DFT results

Calculations on the gas-phase dissociative electron attachment e⁻ + MoCp(NO) → MoCp + NO⁻ with B2GP-PLYP-D3(BJ)//ωB97X-D3(BJ) (remark: not checked against measurements; a ground state's spin is unsure) yield a 0 K thermochemical limit for the reaction of 3.19 eV.
With r2SCAN+rVV10, we obtain for the reaction GeH4(g) + H* → GeH3* + H2(g) (exchange with a surface group; the molecule's Ge atom gives one of its own H atoms to the leaving group, and takes the surface's) at a surface Si atom on Si(001)-(2×1):H with a single P atom directly beneath the reaction site (2.36 nm² cell) (remark: not checked against measurements; other bonds change too; the product isn't quite the equation's; the saddle covers only part of the step) a ΔE‡_rev (adsorbed products) of 0.88 eV.
With RPBE, we obtain for H at the Σ13 (320)[001] symmetric tilt grain boundary in fcc Cu (one solute atom per 0.69 nm²) (remark: only its sign in r2SCAN was checked against measurements) a Rice-Wang ΔW_sep per solute, most favorable free-surface site on either side of the fracture (< 0 embrittling) of -0.40 eV.
Calculations on interstitial oxygen (O_i) in hexagonal La2O3 in #164 (charge 0, on the O site with 6 La at 2.73 Å) with r2SCAN meta-GGA (remark: such values missed their lab check) yield an initial-state O 1s core-level binding energy shift relative to the pristine crystal for an atom 4.0 Å from the defect center of -0.06 eV, an initial-state O 1s core-level binding energy shift relative to the pristine crystal for an atom 4.7 Å from the defect center of 0.08 eV and an initial-state O 1s core-level binding energy shift relative to the pristine crystal for an atom 5.5 Å from the defect center of 0.08 eV.